DFT results

formula  symmetry  case  expt.  method  result
PdAgCo2  P21/m  -  -  PBEsol  density 10.45 g/cm^3; average nearest-neighbor distance ⟨dNN⟩ 2.502 angstrom; a 4.592 angstrom; cell length b 2.668 angstrom; c-axis lattice parameter 8.798 angstrom; angle β between the conventional lattice vectors a and c 101.6 deg
NiLa2Se4  Fmmm  -  -  HSE06  density 6.243 g/cm^3; average nearest-neighbor distance ⟨dNN⟩ 2.634 angstrom; a 6.699 angstrom; cell length b 6.707 angstrom; c-axis lattice parameter 15.45 angstrom; mean bond length between the Se site and its 2 nearest neighbours 2.601 angstrom
Sn2Cd2Se3Te  C2/m  -  -  r²SCAN  density 6.504 g/cm^3; average nearest-neighbor distance ⟨dNN⟩ 2.876 angstrom; a 13.89 angstrom; cell length b 4.243 angstrom; c-axis lattice parameter 7.285 angstrom; angle β between the conventional lattice vectors a and c 100.6 deg
Ni2Au7  P-31m  -  -  r²SCAN  density 17.16 g/cm^3; average nearest-neighbor distance ⟨dNN⟩ 2.724 angstrom; a 4.960 angstrom; c-axis lattice parameter 6.797 angstrom; mean bond length between the Ni site and its 12 nearest neighbours 2.791 angstrom
PtN2  Pa-3  (001)-plane biaxial strain: -1.6%  -  HSE06  density 13.93 g/cm^3; average nearest-neighbor distance ⟨dNN⟩ 1.618 angstrom; shortest Pt–X distance (X in the first shell) 2.035 angstrom; first-shell Pt bond distance (max.) 2.065 angstrom; out-of-plane strain normal to (001) 0.414 %
Al4NiCoAg2  P4mm  -  -  r²SCAN  density 6.601 g/cm^3; average nearest-neighbor distance ⟨dNN⟩ 2.580 angstrom; a 2.891 angstrom; c-axis lattice parameter 13.28 angstrom; mean bond length between the Ag site and its 14 nearest neighbours 2.940 angstrom
Sc2NAs  R-3m  -  -  r²SCAN  density 4.794 g/cm^3; average nearest-neighbor distance ⟨dNN⟩ 2.422 angstrom; a 3.448 angstrom; c-axis lattice parameter 18.05 angstrom; mean bond length between the N site and its 6 nearest neighbours 2.339 angstrom
Cd3Sn2Se3Te2  R3m  -  -  r²SCAN  density 5.100 g/cm^3; average nearest-neighbor distance ⟨dNN⟩ 2.773 angstrom; a 4.417 angstrom; c-axis lattice parameter 61.68 angstrom; mean bond length between the Sn site and its 4 nearest neighbours 3.011 angstrom
CuV7  I4/mmm  -  -  r²SCAN  density 6.662 g/cm^3; average nearest-neighbor distance ⟨dNN⟩ 2.536 angstrom; a 4.179 angstrom; c-axis lattice parameter 11.99 angstrom; mean bond length between the Cu site and its 8 nearest neighbours 2.588 angstrom
GaNiSc  P-62m  -  -  r²SCAN  density 6.223 g/cm^3; average nearest-neighbor distance ⟨dNN⟩ 2.561 angstrom; a 6.794 angstrom; c-axis lattice parameter 3.471 angstrom; mean bond length between the Sc site and its 11 nearest neighbours 2.837 angstrom
Al4Ga2As3N3  P3m1  -  -  r²SCAN  density 4.424 g/cm^3; average nearest-neighbor distance ⟨dNN⟩ 2.094 angstrom; a 3.540 angstrom; c-axis lattice parameter 17.78 angstrom; mean bond length between the N site and its 4 nearest neighbours 2.058 angstrom
SnAu  R-3m  -  SnAu (NiAs type, P63/mmc): density 11.6 g/cm³  PBEsol  density 11.73 g/cm^3; average nearest-neighbor distance ⟨dNN⟩ 2.830 angstrom; a 3.791 angstrom; c-axis lattice parameter 10.77 angstrom; minimum pair distance r_min around Au sites 2.830 angstrom
Sc2InS  R-3m  -  -  r²SCAN  density 4.707 g/cm^3; average nearest-neighbor distance ⟨dNN⟩ 2.680 angstrom; a 3.573 angstrom; c-axis lattice parameter 22.66 angstrom; mean bond length between the In site and its 6 nearest neighbours 3.077 angstrom
W5Nb  C2/m  -  -  r²SCAN  density 17.30 g/cm^3; average nearest-neighbor distance ⟨dNN⟩ 2.743 angstrom; a 10.09 angstrom; cell length b 3.185 angstrom; c-axis lattice parameter 6.374 angstrom; angle β between the conventional lattice vectors a and c 108.4 deg
VMo3O8  Pmm2  -  -  PBEsol  density 3.681 g/cm^3; average nearest-neighbor distance ⟨dNN⟩ 1.855 angstrom; a 3.965 angstrom; cell length b 5.992 angstrom; c-axis lattice parameter 8.864 angstrom; mean bond length between the Mo site and its 5 nearest neighbours 1.936 angstrom
Y2CoWO6  R-3  spins alternating (0001) planes  -  r²SCAN  density 7.352 g/cm^3; average nearest-neighbor distance ⟨dNN⟩ 2.040 angstrom